First-principles data

DD-PBE0 gives F on O's site in amorphous In-Ga-Zn oxide (In:Ga:Zn = 10:1:1) (at an O site originally bonded to Zn at 2.03 Å, In at 2.13 Å, In at 2.16 Å, In at 2.37 Å) (remark: a learned potential made the glass; not checked against measurements; one site in one model) a (1+/1-) charge transition level below the CBM of -0.37 eV.
HSE06 hybrid DFT gives O_i defect in amorphous In-Ga-Zn oxide, cation ratio In:Ga:Zn = 1:1:2 (at a site where it rests at charge 0 as a peroxide ion, with O bonded to Zn at 1.98 Å, In at 2.30 Å, In at 2.33 Å, and O bonded to Zn at 2.05 Å, Zn at 2.30 Å) (remark: a learned potential made the glass; not checked against measurements, and a related check on crystals missed; the RPA puts such levels lower in energy; one site in one model) a (0/2-) charge transition level below the CBM of 1.33 eV.
HISS predicts that O_i defect in amorphous In-Ga-Zn oxide, cation ratio In:Ga:Zn = 1:4:1 (at a site where it rests at charge 0 as a peroxide ion, with O bonded to Ga at 1.92 Å, Ga at 1.95 Å, and O bonded to Zn at 2.07 Å, In at 2.25 Å) (remark: a learned potential made the glass; not checked against measurements, and a related check on crystals missed; one site in one model) has a (0/2-) charge transition level below the CBM of 1.82 eV and a (0/2-) charge transition level above the VBM of 2.37 eV.
HSE06 hybrid DFT gives a molecule of O₂ occupying an interstice in an amorphous oxide of In and Ga in the atomic ratio 1:1 (at a site beside a void where it rests at charge 0 as a triplet O2 molecule, with O bonded to no metal, and O bonded to no metal) (remark: a learned potential made the glass; not checked against measurements, and a related check on crystals missed; one site in one model) a (0/2-) charge transition level below the CBM of 0.52 eV, a (0/1-) charge transition level below the CBM of 0.54 eV and a (1-/2-) charge transition level below the CBM of 0.50 eV.
r2SCAN meta-GGA predicts that the nitrogen-on-oxygen substitutional defect in InGaZnO₄ (amorphous, low density, 5.24 g/cm³) (at an O site originally bonded to Zn at 2.00 Å, In at 2.04 Å, In at 2.05 Å) (remark: a learned potential made the glass; not checked against measurements, and a related check on crystals missed; a single hole may be bound too weakly; one site in one model) has a (1+/0) charge transition level below the CBM of 0.54 eV, a (0/1-) charge transition level below the CBM of 0.50 eV, a (1+/0) charge transition level above the VBM of 0.73 eV and a (0/1-) charge transition level above the VBM of 0.77 eV.
r2SCAN meta-GGA gives Cl on O's site in amorphous In-Ga-Zn oxide (In:Ga:Zn = 2:3:1) (at an O site originally bonded to Ga at 1.86 Å, Zn at 2.05 Å, In at 2.10 Å, In at 2.30 Å) (remark: a learned potential made the glass; not checked against measurements; one site in one model; the ion has left its site, so it's more like an interstitial near a neutral vacancy) a (1+/1-) charge transition level below the CBM of -0.48 eV.
DD-PBE0 predicts that F on O's site in amorphous Ga-Zn oxide (Ga:Zn = 1:1) (at an O site originally bonded to Ga at 1.92 Å, Ga at 1.96 Å, Zn at 2.00 Å, Zn at 2.21 Å) (remark: a learned potential made the glass; not checked against measurements; one site in one model; the ion has left its site, so it's more like an interstitial near a neutral vacancy) has a (1+/1-) charge transition level below the CBM of 0.03 eV.
HSE06 (relaxed in HSE06) gives an O vacancy in amorphous In-Ga-Zn oxide (In:Ga:Zn = 2:1:3) (162-atom sample no. 6) (remark: a learned potential made the glass; not checked against measurements; the RPA puts such levels lower in energy) a (+2/0) charge transition level below the conduction band minimum, between the most stable site of each charge state of -0.41 eV.